Calculated properties

crystal  case  method  remark  net Ir growth per cycle (200 °C) [atoms/nm²]
thermal ALD of Ir on Ir(211) using CpIr(1,3-butadiene) and O2  doses: 10 Pa for 2 s then 100 Pa for 10 s, with 5 s purges  a mean-field microkinetic model on RPBE//rev-vdW-DF2 (worse than guessing on published processes)  this model missed its lab check; every site acts as a step edge in the model; the precursor already loosens a ligand as it lands; the model has no sink for the precursor's carbon, so any that stays limits growth; crowding rests on a rough rule; etching, with solid C favoured; that may be false, as this functional puts deposition too far uphill; etching may be this functional's error  -7.6